Task: estimate the DFT-PBEsol result for Si3Ni2 in No. 71 (on the lattice of Al3Ni2).
Answer: density of states N(E) averaged over approximately EF ± 0.2 eV 0.516 states/eV per atom

Q: What does DFT-r2SCAN give for Ti6N in No. 162 (+1.5% biaxial strain in the (0001) plane)?
A: The cell volume per atom is 15.7 Å³/atom.

Task: estimate the DFT-PBEsol result for Ag2PtPd in No. 123.
Answer: B0 174 GPa

Task: estimate the DFT-PBEsol result for Ge3C in No. 166.
Answer: density of states N(E) averaged over approximately EF ± 0.2 eV 0.110 states/eV per atom, Hill shear modulus 49.89 GPa, VRH-averaged elastic modulus E 124.3 GPa, elastic stiffness coefficient c11 133.5 GPa, elastic stiffness coefficient c12 47.10 GPa and elastic stiffness coefficient c13 39.43 GPa